Computed values

r2SCAN+rVV10 run on Al4P6S18 [C2, no. 5] finished: density = 2.52 g/cm³, energy above competing phases = -16 meV/atom, cohesive energy = 3.90 eV/atom
DFT (HSE06) run on VCoNiNaO6 [C2, no. 5], start: HSE06 finished: band gap of the HSE06 run from which G0W0 starts = 2.08 eV
r2SCAN meta-GGA run on In6B [Cm, no. 8] finished: density = 6.43 g/cm³, cohesive energy = 2.90 eV/atom, states at Fermi level = 0.17 per eV per atom
r2SCAN meta-GGA run on MoCoSrN3 [C2/m, no. 12] finished: density = 5.71 g/cm³, energy above competing phases = 156 meV/atom, cohesive energy = 4.93 eV/atom, states at Fermi level = 0.14 per eV per atom
r2SCAN meta-GGA run on GaNb3N6 [F222] finished: density = 6.55 g/cm³, energy above competing phases = 311 meV/atom, cohesive energy = 5.77 eV/atom, states at Fermi level = 0.16 per eV per atom
BEEF-vdW against the same mixture relaxed again run on Zr4C3 [C2/c], compare: mixture finished: energy in BEEF-vdW above the mixture of its competing phases = -6 meV per atom
r2SCAN meta-GGA run on NbCu2O4F [C2, no. 5] finished: formation energy = -1.89 eV/atom
r2SCAN+rVV10 run on Ge2Te [P63/mmc] finished: formation energy = 0.23 eV/atom
r2SCAN meta-GGA run on WFeBa3N5 [Pnma, no. 62] finished: volume = 20.7 Å³/atom
r2SCAN meta-GGA run on Zn2PdNb [P4/mmm, no. 123] finished: formation energy = -0.12 eV/atom
r2SCAN meta-GGA run on WVSi2 [Pmn21, no. 31] finished: formation energy = -0.37 eV/atom
HSE06 hybrid DFT run on TaSc2FeS6 [P-31m, no. 162] finished: computed least direct gap = 0.59 eV, density = 4.24 g/cm³
r2SCAN meta-GGA run on RbAu [Pm-3m] finished: magnetic moment = 0.00 μB/atom
r2SCAN meta-GGA run on Ru2O5 [C2/c, no. 15], (301) facet finished: work function = 6.33 eV
r2SCAN+rVV10 run on GdBrCl [P63mc, no. 186] finished: computed band gap = 0.60 eV
r2SCAN+rVV10 run on TcCCl7 [P21/c] finished: largest atomic moment = 1.85 μB, magnetisation = 0.00 T, lead of parallel spins over the best other order = -2 meV per magnetic atom
r2SCAN meta-GGA run on Co3VY [P-3m1, no. 164] finished: formation energy = -0.04 eV/atom
r2SCAN meta-GGA run on SiF4 [Pbcn, no. 60] finished: magnetic moment = 0.00 μB/atom
r2SCAN+U run on Ni2Cu2O5 [C2/m, no. 12] finished: energy above competing phases = 36 meV/atom
r2SCAN+U+rVV10 run on FeSb3O6 [P63/mmc] finished: magnetic moment = 0.00 μB/atom
r2SCAN+rVV10 run on SnLiBr3 [R3c, no. 161] finished: bulk modulus = 16 GPa
r2SCAN meta-GGA run on Au2Cu3Ti [P-1, no. 2] finished: formation energy = -0.18 eV/atom
r2SCAN+U run on PbNiO(BO3) [Pnma] finished: magnetic moment = 0.14 μB/atom
r2SCAN meta-GGA run on AlGe4 [P-1, no. 2] finished: magnetic moment = 0.00 μB/atom
r2SCAN+rVV10 run on WSb2Se5 [C2] finished: magnetic moment = 0.00 μB/atom
r2SCAN meta-GGA run on monoclinic Pb3P2O8 [C2/c, no. 15] finished: density = 7.26 g/cm³, energy above competing phases = -13 meV/atom, cohesive energy = 4.98 eV/atom [lab value: density 7.45 g/cm³]
r2SCAN meta-GGA run on IrWO6 [R-3] finished: volume = 13.1 Å³/atom
r2SCAN meta-GGA run on CoNbAs [Pnma, no. 62] finished: magnetic moment = 0.27 μB/atom
r2SCAN meta-GGA run on RuFe [P63/mmc, no. 194], (10-12) facet finished: work function = 4.68 eV
r2SCAN meta-GGA run on RaBaCuInS4 [P21/c], no spin finished: formation energy = -1.50 eV/atom
r2SCAN meta-GGA run on RuCo2Y2 [C2/c, no. 15] finished: computed band gap = 0.00 eV
HSE06 hybrid DFT run on Pr2PtGeRu2O12 [P312, no. 149] (remark: 4f levels left out) finished: computed band gap = 2.00 eV